DFT results

Q: What does DFT-PBE give for RuCo (space group R-3m) (remark: not the ground state)?
A: The enthalpy of formation is 0.19 eV per atom.

Task: estimate the PET-MAD-S 1.6 (machine-learned potential) result for Mg2CdZn3Te6 (space group P3m1).
Answer: enthalpy of formation -0.74 eV per atom

Task: estimate the MACE-MPA-0 (machine-learned potential) result for BaSr2Ta3O9 (space group P4/mmm).
Answer: enthalpy of formation -3.01 eV per atom

Q: What does DFT-PBEsol give for TaSbSe5 (space group Pm) (remark: doubtful: it includes the strain energy of another functional's geometry)?
A: The enthalpy of formation is -0.18 eV per atom.

Task: estimate the DFT-PBE result for BaSrZrTiO6 (space group P42/m) (remark: doubtful: it includes the strain energy of another functional's geometry).
Answer: enthalpy of formation -3.18 eV per atom

Task: estimate the r2SCAN+D3(BJ) result for TaW3S8 (space group P-6m2).
Answer: enthalpy of formation -1.04 eV per atom

Task: estimate the DFT (LDA) result for MgZnPI (space group P3m1).
Answer: enthalpy of formation -0.51 eV per atom

Task: estimate the PBEsol+D3 result for zinc(II) oxide (space group P63/mmc).
Answer: enthalpy of formation -1.19 eV per atom
As measured, ZnO (wurtzite, P63mc) has a formation enthalpy of -83.17 kcal/mol, or -1.803 eV/atom.